First-principles data

Crystal; System; Method; Remark; Result
amorphous SrTiO₃ network; reaction Ti-O + H2 → Ti-H + H-O of one molecule with one Ti-O bond, at one 1.84 Å bond picked for a low product, with the attacked Ti bonded to 5 O, and the leaving O to 1 Ti and 4 Sr at angles of 89°, 95°, 105° and 159° to the bond, in the product; r²SCAN+rVV10; "a learned potential made the glass; other bonds change too; reducing the cations instead may be far more favourable; the attacked bond doesn't fully break"; "distance between the attacked Ti and the leaving O 2.30 angstrom; distance of the molecule's attacking hydrogen atom from the attacked titanium atom 1.97 angstrom; H···H distance (attacking atom of the molecule to transferred atom) 3.06 angstrom; leaving O–transferred H separation 0.97 angstrom"
amorphous TiO₂ network; reaction Ti-O + HBr → Ti-Br + H-O of one molecule with one Ti-O bond, at one 1.74 Å bond picked as typical, with the attacked Ti bonded to 6 O, and the leaving O to 2 Ti at an angle of 165° to the bond, in the product; r²SCAN+rVV10; "a learned potential made the glass; other bonds change too; the molecule splits at another bond first; the attacked bond doesn't fully break"; "distance between the attacked Ti and the leaving O 1.95 angstrom; distance between the attacked Ti and the Br of the molecule 2.55 angstrom; Br(molecule)–H(transferred) distance 2.71 angstrom; leaving O–transferred H separation 0.99 angstrom"